cubic Co₄IrTa in F4̄3m, no. 216, neutral Co monovacancy, 24-atom supercell, referenced to the pure elements by r²SCAN -> E_f 1.28 eV